[r2SCAN meta-GGA] NaLiPb₂S₃ (space group Cm): speed of sound (shear waves, polycrystal) = 1.766 km/s, θD from elastic constants = 196.4 K
[SG4] GaAlPSb (space group Pmc2₁): speed of sound (shear waves, polycrystal) = 2.862 km/s, θD from elastic constants = 328.7 K
[DFT (PBEsol)] SrY₂Te₄ (space group P2/m): speed of sound (shear waves, polycrystal) = 1.989 km/s, θD from elastic constants = 200.2 K
[DFT (PBEsol)] Cr4Zn2CS (space group P-3m1) (remark: not the ground state): speed of sound (shear waves, polycrystal) = 3.880 km/s, θD from elastic constants = 567.2 K